Calculated properties

* Na2Pd3Se4 in Fddd: AM05 (remark: doubtful: it includes the strain energy of another functional's geometry) E$_{form}$ -0.57 eV atom⁻¹
* Hf$_3$Sn in Fm-3m: DFT-PBE (remark: without LO-TO splitting) highest Γ-point phonon frequency 151 cm-1
* Ga$_5$AlN$_6$ in R3: DFT-r2SCAN cell length a 5.497 Å, cell length c 15.48 Å, volumetric mass density 5.651 g/cm^3, mean nearest-neighbor separation 1.923 Å, minimum first-shell distance around Al 1.890 Å, longest Al–neighbour distance in the first coordination sphere 1.901 Å
* ZrMoCoSi2 in I-4m2: MACE-MPA-0 (machine-learned potential) B$_0$ 177 GPa
* Sc$_3$InN$_4$ in C2/m: DFT-PBE effective mass of electrons 0.49 m₀
* BiSbSTe$_2$ in R3m: PET-MAD-S 1.6+D3(BJ) (machine-learned potential) second-order elastic constant C$_{44}$ 17.47 GPa, Poisson's ratio (Voigt–Reuss–Hill average) 0.242
* HfSi2CGe2 in P3m1: PET-MAD-S 1.6 (machine-learned potential) volume per atom 16.4 Å³/atom
* W4S7Se in P3m1, at 1 GPa: HSE06@PBE calculated electronic band gap 1.13 eV
* GaAlO3 in R3c, +2.4% uniaxial strain along [0001], other dimensions held: DFT-PBEsol directional harmonic mean hole mass ⟨1/m$_h$*⟩⁻¹ 1.436 m₀, ΔE vs. the undeformed cell 5.936 meV atom⁻¹, uniaxial stress σ (positive in tension) 9.090 GPa
* NbWSn$_2$S$_8$ in Pmm2: DFT (LDA) (remark: doubtful: it includes the strain energy of another functional's geometry) E$_{form}$ -0.55 eV atom⁻¹
* Ge2BiGaTe5 in R3m: rev-vdW-DF2 volumetric mass density 6.648 g/cm^3, mean nearest-neighbor separation 2.912 Å, cell length a 4.191 Å, cell length c 52.32 Å, Ga-site bond length averaged over the 6 nearest neighbours 2.942 Å
* La2RuAlO6 in I4/m, +1% biaxial strain in the (001) plane, other dimensions held: DFT-PBE average DOS within approximately ±0.2 eV of the Fermi level 0.429 states/eV per atom, spin polarization near E$_F$ -90.83 %, maximum local spin moment 0.688 μ_B